Computed values

HSE06 hybrid DFT gives a gallium vacancy paired with a boron-on-gallium substitution in wurtzite GaN [P63mc, no. 186] (charge -1, spin 1, about C1 symmetry, nucleus: Ga with 4 N at 1.93 to 2.00 Å, 2.0 Å from the atom with the most spin) (remark: the isotropic part lacks core polarization) a ⁶⁹Ga A-tensor eigenvalue of least magnitude of -44.6 MHz, a gallium-69 hyperfine parameter along the principal axis of second-strongest coupling of -47.7 MHz and a largest-magnitude principal value of the ⁶⁹Ga hyperfine tensor of -50.5 MHz.